Computed values

formula & symmetry & case & functional & remark & result \\
\hline
ReMo₃S₈ & Pmm2, No. 25 & neutral vacancy on the S sublattice (VS) (site 1 of 4), supercell of 24 atoms & DFT-LDA & doubtful & density of states within about 0.4 eV of the Fermi level 0.326 states/eV per atom \\
Bi₂Ni₂BaO₈ & R3̄, No. 148 & - & GGA-PBEsol & - & density of states within about 0.4 eV of the Fermi level 0.390 states/eV per atom; spin polarisation near the Fermi level 44.84 %; largest spin moment on one atom 0.677 μB \\
Pt₃NaB & P6/mmm, No. 191 & neutral vacancy on the Na sublattice (VNa) (20-fold site), supercell of 30 atoms & r2SCAN meta-GGA & - & density of states within about 0.4 eV of the Fermi level 0.281 states/eV per atom \\
ordered Hf₀.₅Zr₀.₅ & R3̄m, No. 166 & - & GGA-PBE & - & density of states within about 0.4 eV of the Fermi level 1.504 states/eV per atom \\